Computed values

Compound; Symmetry; System; Functional; Remark; Defect formation energy [eV]
GaAl2N3; Cm; neutral Ga vacancy (site 1 of 2), 36-atom cell, from the pure elements; GGA-PBE; -; 7.1
Pb2TiSnO6; Amm2; neutral O vacancy (site 2 of 5), 30-atom cell, from the pure elements; GGA-PBEsol; -; 3.1
MoVS2Te2; P3m1; neutral vanadium on the Mo site, 24-atom supercell, referenced to the pure elements; r2SCAN+D3(BJ); doubtful: it includes the strain energy of another functional's geometry; -0.2
ordered W0.75Mo0.25S2; Pmm2; neutral Vac_S defect (site 3 of 4), 24-atom supercell, referenced to the pure elements; MACE-MPA-0+D3(BJ) (machine-learned potential); -; 3.5
In2AlNAs2; Imm2; neutral H_i defect, 30-atom supercell, referenced to the pure elements; GGA-PBEsol; -; -0.2
tellurantimony (Sb2Te3); -; neutral Vac_Sb defect, 35-atom supercell at +2% equibiaxial strain parallel to (0001), Te-rich growth conditions; PBE+D3(BJ); -; 1.4
LaPdGa6; P4/mmm; neutral Vac_Pd defect, 32-atom supercell, referenced to the pure elements; GGA-PBE; -; 2.1
ordered Al1.5Ga0.5O3; Cm; neutral Vac_O defect (site 5 of 6), 40-atom supercell, referenced to the pure elements; r2SCAN+D3(BJ)-ATM; -; 7.1
Hf4CN2; I4/mmm; neutral C vacancy, 35-atom cell, from the pure elements; r²SCAN; -; 2.6
CuAu-ordered CuInSe2; -; neutral Vac_Se defect, 32-atom supercell, referenced to the pure elements; DFT-LDA; doubtful: it includes the strain energy of another functional's geometry; 2.3
Ga4TeSe2S; P3m1; neutral Ga interstitial, 32-atom cell, from the pure elements; PBEsol+D3(BJ); doubtful: it includes the strain energy of another functional's geometry; 0.9
RbAu3O2; P-3m1; neutral Vac_Au defect, 36-atom supercell, referenced to the pure elements; GGA-PBE; -; 0.3
ordered Ta0.75Nb0.25N; Cmm2; neutral Nb_Ta defect (site 1 of 2), 32-atom supercell, referenced to the pure elements; GGA-PBEsol; doubtful: it includes the strain energy of another functional's geometry; 0.0
ordered Ge1.5Si1.5N4; Imm2; neutral Vac_Ge defect (4-fold site), 28-atom supercell, referenced to the pure elements; PBE+D3; doubtful: it includes the strain energy of another functional's geometry; 7.9
In2CS; P3m1; neutral Vac_In defect (4-fold site), 36-atom supercell, referenced to the pure elements; r²SCAN; doubtful: it includes the strain energy of another functional's geometry; 2.1
PdAu; R-3m; neutral Pd_Au defect, gold-rich, 32 atoms/cell; GGA-PBE; doubtful: it includes the strain energy of another functional's geometry; 0.0